We ran r2SCAN+rVV10 on monoclinic Cs3NpBr6 (cesium neptunium bromide) in P2_1/c, No. 14 and found that its magnetization M is 0.40 μB/atom.

When TiPd6Tl in P4/mmm is calculated with DFT (r2SCAN), the N(E_F) including spin-orbit coupling is 0.31 per eV per atom.

When orthorhombic tin(II) bromide in Pnma, No. 62 is calculated with r2SCAN+rVV10, the K/G is 2.04, the longitudinal acoustic velocity is 2.32 km s⁻¹, the transverse acoustic velocity is 1.26 km s⁻¹, the average elastic wave velocity v_m is 1.41 km s⁻¹, the Debye temperature T_D is 133 K and the minimum lattice thermal conductivity κ_min is 0.27 W/m-K.

When K2MgGeSe4 in I-42m is calculated with r2SCAN+rVV10, the calculated lowest direct bandgap is 2.34 eV.

When tetragonal Fr4Sr3F10 (francium strontium fluoride) in I4/mmm, No. 139 is calculated with DFT (r2SCAN), the enthalpy of formation is -3.54 eV per atom.

When monoclinic intermetallic PdPt2In2 in C2/c, No. 15 is calculated with DFT (r2SCAN), the calculated fundamental gap including spin–orbit effects is 0.00 eV.

When RbI2Br4 in Fddd is calculated with r2SCAN+rVV10, the absorption cross section per particle volume (C_abs/V) for a small sphere immersed in water, 400 to 700 nm is 4.4 μm²/μm³ and the absorption cross section per particle volume (C_abs/V) for a small sphere immersed in water, 700 to 1350 nm is 5.2 μm²/μm³.

We ran DFT (r2SCAN) on Sc8MgIr2 in C2/m and found that its d(log moment)/d(log volume) is 1.51 and its modulus of hydrostatic compression is 63.2 GPa.

When hexagonal BaCaSe2 (barium calcium selenide) in P6_3/mmc, No. 194 is calculated with r2SCAN+rVV10, the E_above_hull is 59 meV per atom, the atomisation energy per atom is 4.77 eV per atom and the density ρ is 4.58 g/cm³.

When orthorhombic Na2HgGaF8 (sodium mercury gallium fluoride) in Cmmm, No. 65 is calculated with r2SCAN shifted to the HSE06 gap, the refractive index n_a at 589 nm is 0.00, the n_b(589 nm) is 1.74 and the refractive index n_c at 589 nm is 1.55.

When LiAc4PtO8 in Cmmm is calculated with DFT (r2SCAN), the enthalpy of formation is -2.97 eV per atom.

We ran DFT (r2SCAN) on tetragonal intermetallic La14YSc in P4/mmm, No. 123 and found that its single-crystal elastic constant C11 is 42.4 GPa, its single-crystal elastic constant C12 is 12.2 GPa, its single-crystal elastic constant C13 is 20.1 GPa, its single-crystal elastic constant C33 is 31.4 GPa, its single-crystal elastic constant C44 is 17.9 GPa and its single-crystal elastic constant C66 is 7.1 GPa.

We ran DFT (r2SCAN) on tetragonal SrRhIrP2 (strontium rhodium iridium phosphide) in I-4m2, No. 119 and found that its V_zz(Sr) is -1.99 ×10²¹ V/m², its strontium electric field gradient (EFG) asymmetry parameter is 0.00, its absolute value of the nuclear quadrupole coupling constant of strontium is 14.7 MHz, its highest-frequency Sr NQR line is 2.44 MHz, its V_zz(P) is -2.89 ×10²¹ V/m² and its phosphorus electric field gradient (EFG) asymmetry parameter is 0.11.

We ran DFT (r2SCAN) on trigonal TlHgRhF6 (thallium mercury rhodium fluoride) in P312, No. 149 and found that its enthalpy of formation is -1.78 eV per atom.

When rhombohedral intermetallic Pt3Cd2Ga in R-3m, No. 166 is calculated with DFT (r2SCAN), the bare plasma frequency ω_pl is 4.30 eV, the root mean square (RMS) electron velocity on the Fermi surface is 7.23 ×10⁵ m/s, the resistivity–mean free path product (ρλ) is 20.0 ×10⁻¹⁶ Ω m², the ω_p,min is 3.50 eV, the max. plasma freq. is 5.56 eV and the best-axis ρλ is 12.3 ×10⁻¹⁶ Ω m².

We ran DFT (r2SCAN) on orthorhombic intermetallic ErMnSn2 in Pbam, No. 55 and found that its N_5d(E_F) of Er in states/(eV·Er atom) is 0.65, its N_3d(E_F) of Mn in states/(eV·Mn atom) is 0.70, its N_5s(E_F) of Sn in states/(eV·Sn atom) is 0.039 and its N_5p(E_F) of Sn in states/(eV·Sn atom) is 0.33.

We ran DFT (r2SCAN) on rhombohedral ScZrAs2 (scandium zirconium arsenide) in R-3m, No. 166 and found that its single-crystal elastic constant C11 is 192 GPa, its single-crystal elastic constant C12 is 54.4 GPa, its single-crystal elastic constant C13 is 77.4 GPa, its single-crystal elastic constant C33 is 170 GPa, its single-crystal elastic constant C44 is 87.1 GPa and its single-crystal elastic constant C14 is 28.9 GPa.

When monoclinic intermetallic Y2Ru2Zn in C2/c, No. 15 is calculated with DFT (r2SCAN), the μ_0M_s is 0.085 T and the degree of spin polarisation at the Fermi energy is -7 %.

When orthorhombic intermetallic Yb3Co in Pnma, No. 62 is calculated with DFT (r2SCAN), the V_zz(Co) is 1.20 ×10²¹ V/m², the cobalt electric field gradient (EFG) asymmetry parameter is 0.65, the absolute value of the nuclear quadrupole coupling constant of cobalt is 12.1 MHz and the highest-frequency Co NQR line is 2.49 MHz.

When monoclinic Na2PuSnTe4 (sodium plutonium tin telluride) in P2/m, No. 10 is calculated with r2SCAN+rVV10, the electron occupation of the 5s subshell per tellurium atom is 1.7, the DOS-weighted average of E − E_F over occupied Te 5s states is -10.66 eV, the electron occupation of the 5p subshell per tellurium atom is 4.6 and the DOS-weighted average of E − E_F over occupied Te 5p states is -2.08 eV.

When tetragonal BaSc2Sb2 (barium scandium antimonide) in I4/mmm, No. 139 is calculated with r2SCAN+rVV10, the μ_0M_s is 0.13 T and the degree of spin polarisation at the Fermi energy is 47 %.

When tetragonal intermetallic Nb2Pd9Au in P4/mmm, No. 123 is calculated with DFT (r2SCAN), the average Nb Bader charge is 1.53 e, the average Pd Bader charge is -0.31 e and the average Au Bader charge is -0.25 e.

We ran DFT (r2SCAN) on hexagonal intermetallic Mg3Pd5Ag in P6_3/mcm, No. 193 and found that its ρ × λ (worst axis) is 13.4 ×10⁻¹⁶ Ω m².

When tetragonal intermetallic Nb5W4Rh in P4/mmm, No. 123 is calculated with DFT (r2SCAN), the perceptual lightness L* is 81, the CIELAB a* is 3, the b* is 4 and the chroma C* is 5.